## P_C substituent at a C dangling-bond site with three Si back-bonds near the Al2O3/4H-SiC(0001) interface, 1.1 Å into the 4H-SiC from its (000-1) carbon-face interface with Al2O3 (interface 2)
HISS results
remark: one site in one model; not checked against measurements
passivation reaction energy (negative if exothermic) exchanging atoms with black P and graphite (Fermi level at mid-gap of 4H-SiC): -0.70 eV